DFT results

crystal	symmetry	system	expt.	functional	remark	result
Fe2MnPdNi4	P4/mmm	-	-	HSE06 hybrid DFT	doubtful: it includes the strain energy of another functional's geometry	heat of formation -0.1 eV/atom
SrMnP2	I4/mmm	at 1.5 GPa	-	r2SCAN meta-GGA	-	DOS within ~0.2 eV of EF 0.277 states/eV per atom; largest single-site spin moment (m_max) 2.948 μ_B
SnC9Si2	P-4m2	-	-	HSE06 hybrid DFT	doubtful	calculated band gap Eg 0.4 eV
Ta3MoC4	I4/mmm	-	-	r2SCAN meta-GGA	-	DOS within ~0.2 eV of EF 0.390 states/eV per atom
HfCr3C2N2	C2/m	-	-	PET-OMat-S (machine-learned potential)	-	heat of formation -0.4 eV/atom
Au3Ag4Pd2In3	P3m1	-	-	SevenNet-l3i5 (machine-learned potential)	-	volume per atom 19 Å3/atom
CsGeO6Cl	P312	-	-	HSE06 hybrid DFT	-	calculated band gap Eg 4.2 eV
Zr3Sn3Ta2N2	Fmmm	-	-	HISS	-	volume per atom 18 Å3/atom
Mn2FeGe3	Cmmm	-	-	DFT-LDA	-	DOS within ~0.2 eV of EF 0.590 states/eV per atom; near-EF spin polarization -18.24 %; Hill shear modulus 98.12 GPa; Hill Young's modulus EH 248.0 GPa; largest single-site spin moment (m_max) 1.743 μ_B; magnetocrystalline anisotropy energy (positive for an easy axis) -0.056 meV atom⁻¹
Rb2H4AsPO8	C2	-	-	r2SCAN meta-GGA	-	electron effective mass 0.59 m_e
CuNi2InSb	P3m1	-	-	PET-OMat-S (machine-learned potential)	without LO-TO splitting	maximum zone-center phonon frequency (no LO-TO splitting) 249 1/cm
BiInSe3	R3m	-	-	HSE06+D3	-	cell parameter a 4.041 Å; c-axis length 28.98 Å; theoretical density 6.815 g/cm³; ⟨dNN⟩ 2.776 Å
HfPtS2Se2	Cm	with the lattice vectors of HfSnS2Se2	-	rVV10	-	⟨dNN⟩ 2.548 Å; Pt-site bond length averaged over the 6 nearest neighbours 2.554 Å
Sr2MgGeN	P2_1/m	-	-	PET-OMat-S (machine-learned potential)	-	heat of formation -0.5 eV/atom
V2NiAl2B2	Cmmm	-	-	SevenNet-l3i5 (machine-learned potential)	-	heat of formation -0.7 eV/atom
SnPt2O6	C2/m	-	-	DFT-LDA	doubtful	hole effective mass (harmonic mean over directions) 2.151 m_e
MnAu3Al	P2_1/m	-	-	r2SCAN+rVV10	-	calculated band gap Eg 0.0 eV
Ba4BiTe2Br	I4/mmm	-	-	DFT (PBEsol)	-	calculated band gap Eg 0.4 eV
BaMg2LaCo	P4/mmm	-	-	DFT (PBEsol)	-	incompressibility 38 GPa
Hg2Zn3Se4Te	Imm2	-	-	HSE06 hybrid DFT	-	calculated band gap Eg 0.7 eV
Au3TaTe4	P-42m	biaxial ε∥ = +1%, (001) plane	-	r2SCAN-L	-	DOS within ~0.2 eV of EF 0.086 states/eV per atom
CdMg3Se2Te2	R3m	-	-	r2SCAN meta-GGA	-	electron effective mass 0.19 m_e
TiO2(B)	-	-	band gap = 3.0 eV (TiO2 (B), n-type)	DFT-LDA	-	calculated band gap Eg 2.8 eV
C4H10N4O2	P-1	external pressure of 2 GPa	-	DFT-LDA	doubtful: the cell may not be fully relaxed	electron effective mass 2.07 m_e